Calculated properties

We ran r2SCAN+rVV10 on ZrGeF6 (space group Cmme) and found that its average electron effective mass is 6.80 m0.
We ran r2SCAN on Gd2PuO6 (space group Immm) and found that its average electron effective mass is 2.30 m0.
When Co4Gd8Ba5O21 (space group No. 87) is calculated with r2SCAN+U, the average electron effective mass is 2.70 m0.
We ran r2SCAN+U+rVV10 on SnMnTl2I6 (space group No. 146) and found that its average electron effective mass is 0.67 m0.
When CdHgRb2F6 (space group No. 225) is calculated with r2SCAN, the average electron effective mass is 0.45 m0.
When AlCuRb2P2 (space group No. 72) is calculated with r2SCAN+rVV10, the average electron effective mass is 0.35 m0.
We ran r2SCAN+U on Ni2MgO4 (space group No. 88) and found that its average electron effective mass is 1.80 m0.
When MnSO4F (space group No. 2) is calculated with r2SCAN+U, the average electron effective mass is 5.10 m0.
We ran r2SCAN+U+rVV10 on K2WBr2Cl4 (space group I4/m) and found that its average electron effective mass is 2.20 m0.
When V3AsTe3 (space group No. 176) is calculated with r2SCAN, the average electron effective mass is 2.30 m0.
When KRbSiSe3 (space group No. 12) is calculated with r2SCAN+rVV10, the average electron effective mass is 0.88 m0.
When Ca4CoO6 (space group R-3c) is calculated with r2SCAN+U, the average electron effective mass is 7.40 m0.
We ran r2SCAN+U on PaFe2DyO8 (space group No. 119) and found that its average electron effective mass is 2.90 m0.
When W3MoSe4S4 (space group P3m1) is calculated with r2SCAN+rVV10, the average electron effective mass is 0.64 m0.
When PuAg2PmO6 (space group No. 148) is calculated with r2SCAN, the average electron effective mass is 21.00 m0.
We ran r2SCAN on RhZnBa2O6 (space group No. 225) and found that its average electron effective mass is 1.80 m0.
We ran r2SCAN+rVV10 on GdKSe2 (space group No. 166) and found that its average electron effective mass is 0.71 m0.
We ran r2SCAN+rVV10 on AgTl2LiSe2 (space group No. 72) and found that its average electron effective mass is 0.24 m0.
When LaSrSe2F (space group No. 129) is calculated with r2SCAN+rVV10, the average electron effective mass is 0.44 m0.
We ran r2SCAN on Zn2Ge2As3P (space group No. 5) and found that its average electron effective mass is 0.09 m0.
We ran r2SCAN on LuAgO2 (space group P63/mmc) and found that its average electron effective mass is 0.55 m0.
When ZnMgO2 (space group No. 33) is calculated with r2SCAN, the average electron effective mass is 0.32 m0.
When AcCrP2O8 (space group No. 147) is calculated with r2SCAN+U, the average electron effective mass is 12.00 m0.
When Tl4Nb2S11 (space group P-1) is calculated with r2SCAN+rVV10, the average electron effective mass is 4.60 m0.